Computed values

Lu2Ti4O11 (C2/c)
functional: r2SCAN shifted to the HSE06 gap
onset of direct absorption at 1 per μm: 4.88 eV
theoretical onset above band gap: 0.07 eV
onset of direct absorption at 10 per μm: 4.96 eV
direct absorption at 589 nm: 0.00 per μm
efficiency of an ideal solar cell 0.5 μm thick by direct absorption: 0.0 %

CH<sub>8</sub>BLiN<sub>2</sub>O (C2/c)
functional: r2SCAN+rVV10 shifted to the HSE06 gap
onset of direct absorption at 1 per μm: 7.28 eV
theoretical onset above band gap: 0.15 eV
onset of direct absorption at 10 per μm: 7.47 eV
direct absorption at 589 nm: 0.00 per μm
efficiency of an ideal solar cell 0.5 μm thick by direct absorption: 0.0 %